| crystal | case | functional | shortest interfacial C-Ti bond, adsorbate C to substrate Ti [angstrom] |
|---|---|---|---|
| 1,3-dimethylimidazol-2-ylidene adsorbed on bare TiN(100) | coverage 0.86 per nm², intact | vdW-DF2 | 2.40 |